DFT results

With r2SCAN+rVV10, from the Fermi surface, we obtain for TlMo₂TcTe₃ (P2₁/m) an average unscreened plasma frequency of 2.00 eV.

Calculations on SrSnP (P4/nmm) with r2SCAN, from the Fermi surface yield an average unscreened plasma frequency of 4.14 eV.

With r2SCAN+rVV10, from the Fermi surface, we obtain for YZn₃ (Pnma) an average unscreened plasma frequency of 3.80 eV.

With r2SCAN+rVV10, from the Fermi surface, we obtain for Na₂CoTe₂F (P3̄m1) an average unscreened plasma frequency of 1.09 eV.